DFT results

1. monoclinic HfO2 in P21/c, Sn on Hf's site next to interstitial Li, charge 0, spin 1/2, about C1 symmetry, nucleus: O with 1 Li at 2.07 Å, 3 Hf at 2.17 to 2.20 Å and 1 Sn at 2.45 Å, 2.45 Å from the atom with the most spin: HSE06 (remark: this charge is never the stable one) principal ¹⁷O hyperfine value (smallest in size) -81.3 MHz, principal ¹⁷O hyperfine value (middle in size) -81.6 MHz, principal ¹⁷O hyperfine value (largest in size) -116 MHz, core-polarization part of the isotropic ¹⁷O hyperfine coupling 8.12 MHz
2. sapphire (alumina), magnesium-nitrogen pair (Mg_{Al}–N_{O}), charge +1, spin 1/2, about C1 symmetry, nucleus: O with 1 N at 1.42 Å, 1 Mg at 1.95 Å and 2 Al at 1.97 to 2.15 Å, 1.42 Å from the atom with the most spin: HSE06 principal ¹⁷O hyperfine value (smallest in size) 7.13 MHz, principal ¹⁷O hyperfine value (middle in size) 10.9 MHz, principal ¹⁷O hyperfine value (largest in size) -47.6 MHz, core-polarization part of the isotropic ¹⁷O hyperfine coupling 12.5 MHz
3. magnesium oxide, lithium-lithium pair (Li_{Mg}–Li_{Mg}), charge 0, spin 1, about D2h symmetry, nucleus: O with 4 Mg at 2.09 to 2.12 Å and 2 Li at 2.38 to 2.39 Å, with the most spin, mean of 2 alike: HSE06 (remark: HSE06, which gave the structure, may spread the hole too far) principal ¹⁷O hyperfine value (smallest in size) 37.3 MHz, principal ¹⁷O hyperfine value (middle in size) 37.4 MHz, principal ¹⁷O hyperfine value (largest in size) -129 MHz, core-polarization part of the isotropic ¹⁷O hyperfine coupling 46.4 MHz
4. alpha-quartz silica in P3_221, No. 154, germanium-potassium pair (Ge_{Si}–K_{i}), charge 0, spin 1/2, about C1 symmetry, nucleus: O with 1 Si at 1.59 Å and 1 Ge at 1.84 Å, 1.84 Å from the atom with the most spin: HSE06 (remark: this charge is never the stable one) principal ¹⁷O hyperfine value (smallest in size) -107 MHz, principal ¹⁷O hyperfine value (middle in size) -107 MHz, principal ¹⁷O hyperfine value (largest in size) -190 MHz, core-polarization part of the isotropic ¹⁷O hyperfine coupling 21.2 MHz
5. β-Ga2O3 in C2/m, Li on Ga's site next to N on O's site, charge +1, spin 1, on the Ga site with 4 O at a mean 1.84 Å and the O site with 3 Ga at a mean 1.91 Å, about C1 symmetry, nucleus: O with 3 Ga at 1.80 to 1.95 Å, 2.67 Å from the atom with the most spin: HSE06 principal ¹⁷O hyperfine value (smallest in size) 1.24 MHz, principal ¹⁷O hyperfine value (middle in size) 1.64 MHz, principal ¹⁷O hyperfine value (largest in size) -6.23 MHz, core-polarization part of the isotropic ¹⁷O hyperfine coupling 1.81 MHz
6. cubic yttrium oxide, fluorine-hydrogen pair (F_{O}–H_{i}), charge -1, spin 1/2, about C1 symmetry, nucleus: O with 4 Y at 2.22 to 2.30 Å, 4.05 Å from the atom with the most spin: HSE06 principal ¹⁷O hyperfine value (smallest in size) -11.2 MHz, principal ¹⁷O hyperfine value (middle in size) -11.6 MHz, principal ¹⁷O hyperfine value (largest in size) -21.8 MHz, core-polarization part of the isotropic ¹⁷O hyperfine coupling 2.17 MHz
7. HfZrO4 in Pc, La on Hf's site next to a vacancy of O, polar orthorhombic phase, Hf and Zr in alternate (001) planes, charge -2, spin 1/2, on the O site with 2 Hf and 1 Zr at a mean 2.11 Å, about C1 symmetry, nucleus: O with 2 Hf at 2.06 to 2.16 Å and 1 Zr at 2.12 Å, 4.78 Å from the atom with the most spin: HSE06 principal ¹⁷O hyperfine value (smallest in size) -5.69 MHz, principal ¹⁷O hyperfine value (middle in size) -6.09 MHz, principal ¹⁷O hyperfine value (largest in size) -12.0 MHz, core-polarization part of the isotropic ¹⁷O hyperfine coupling 1.03 MHz